Q: What does r2SCAN+rVV10 give for SbAs3Se6 in P2_1/m?
A: The theoretical density is 5.31 g/cc, the energy relative to competing phases is 27 meV atom⁻¹ and the cohesive energy is 2.97 eV per atom.